DFT results

Formula & Symmetry & Case & Theory & Remark & Result \\
\hline
cubic W$_5$Nb$_3$ & Im$\bar{3}$m & neutral H interstitial defect (H$_{\mathrm{i}}$), 32-atom cell, Nb-rich growth conditions & DFT-PBEsol & - & formation energy 0.05 eV \\
monoclinic ordered Zr$_{0.5}$Ti$_{0.5}$MoC$_2$(010) & C2/m & 7.7 Å thick film & DFT (LDA) & - & density of states within about 0.2 eV of the Fermi level 0.557 states/eV per atom \\
Sr3BiS4 & I4/mmm & (100) surface, 15.0 Å film & r²SCAN+SOC & - & work function 2.54 eV \\
monoclinic Co$_2$Fe$_2$Mn & C2/m & - & DFT-PBEsol & doubtful & lattice constant a 4.226 Å; lattice constant b 2.440 Å; lattice constant c 10.09 Å; density 9.172 g/cm³; mean distance to the nearest neighbour 2.431 Å; mean distance from Co to its 12 nearest neighbours 2.447 Å \\
orthorhombic ZnSi$_2$O$_5$(001) & Cmcm & 4.9 Å thick film & DFT-PBEsol & - & ionization potential 7.21 eV \\
monoclinic Rh$_6$IrFe$_2$(001) & C2/m & 19.3 Å thick film & DFT-r2SCAN & - & surface energy 2.21 J/m2 \\
NaCaVO4 & Cmcm & Zr substituting for V, 1 in 4 & DFT (LDA) & doubtful: it includes the strain energy of another functional's geometry & substitution energy 1.82 eV \\
triclinic ordered BaSb$_{0.75}$As$_{0.25}$ & P1 & - & DFT-PBEsol & - & density of states within about 0.4 eV of the Fermi level 0.322 states/eV per atom; energy of mixing from BaSb and BaAs in the C2/m structure 15.22 meV/atom \\
trigonal VMg$_2$I$_6$ & P$\bar{3}$1m & - & r²SCAN+D3(BJ) & - & largest spin moment on one atom 2.781 μB \\
orthorhombic Ga$_3$PdSc$_4$ & Pmm2 & neutral Sc antisite on the Ga site (Sc$_{\mathrm{Ga}}$) (site 2 of 3), 32-atom host supercell & DFT-HSE06 & - & density of states within about 0.4 eV of the Fermi level 0.586 states/eV per atom \\
hexagonal GaRuMg$_2$ & P6$_3$/mmc & Ru-site Co (Co$_{\mathrm{Ru}}$), 1 out of 8 & DFT-HSE06 & - & density of states within about 0.4 eV of the Fermi level 0.441 states/eV per atom \\
tetragonal ZnLa$_2$Ca & P4/mmm & neutral La self-interstitial (La$_{\mathrm{i}}$), 32-site supercell, all Δμ = 0 relative to the elemental phases & DFT-HSE06 & doubtful: it includes the strain energy of another functional's geometry & formation energy 1.98 eV \\
chalcopyrite GaCuS$_2$ & - & Cu-site Te (Te$_{\mathrm{Cu}}$), 1 out of 8 & DFT-HSE06 & - & substitution energy 3.65 eV \\
C & Fd-3m & (111) surface, 6.2 Å film, hydrogen-capped & SCAN & - & electron affinity 0.56 eV \\
L12 MnPd3 & Pm-3m & (111) surface, 6.7 Å film & DFT-r2SCAN & - & magnetic moment 1.28 μB/atom \\
Ir3PtAl4 & P4/mmm & neutral Al-on-Pt antisite, 32-atom cell, from the pure elements & DFT-HSE06 & doubtful: it includes the strain energy of another functional's geometry & formation energy 2.59 eV \\
Hf2Ni2Sn & P42/mnm & (100) surface, 3.5 Å film & HISS & - & work function 3.91 eV \\
Bi$_4$Sb$_2$S$_2$Te$_7$ & - & nanosheet & TM & doubtful & ionization potential 5.34 eV \\
orthorhombic SnAuSb & Pbca & - & optPBE-vdW & doubtful: it includes the strain energy of another functional's geometry & formation energy -0.08 eV/atom \\
monoclinic Pb$_3$MgS$_3$Se & Cm & - & PBEsol+SOC & doubtful: it includes the strain energy of another functional's geometry & formation energy -0.68 eV/atom \\
In7AsSb6 & R3m & neutral In vacancy (site 7 of 7), 42-atom cell & r²SCAN+D3(BJ) & - & density of states within about 0.4 eV of the Fermi level 0.229 states/eV per atom \\
tetragonal PbAgSeF & P4/nmm & neutral Ag self-interstitial (Ag$_{\mathrm{i}}$), 32-site supercell, all Δμ = 0 relative to the elemental phases & r²SCAN+SOC & doubtful: it includes the strain energy of another functional's geometry & formation energy 2.15 eV \\
orthorhombic ordered WGe$_{0.75}$Si$_{1.25}$ & Amm2 & Si-site Al (Al$_{\mathrm{Si}}$) (next to 3 Ge, 2 Si and 5 W), doped with 20% aluminum & optB88-vdW & - & density of states within about 0.4 eV of the Fermi level 0.255 states/eV per atom \\
tetragonal zircon BiVO4 & I41/amd & Mg substituting for Bi, 1 in 6 & DFT-PBEsol & - & substitution energy -0.37 eV \\